| Crystal | Symmetry | Case | Theory | Remark | Result |
|---|---|---|---|---|---|
| Na4PbCTe | R3m | - | GGA-PBE | doubtful | mh* (harmonic average over directions) 1.488 m_0 |
| hexagonal W2MoReS8 | P-6m2, No. 187 | [1-100]–[0001] shear strain: +4.5% | r²SCAN+rVV10 | - | average DOS within approximately ±0.4 eV of the Fermi level 0.242 states/eV per atom |